Computed values

(100)-oriented VGa surface [P4/mmm], half a layer of V termination above Ga | r²SCAN | specific surface energy 1.68 J/m²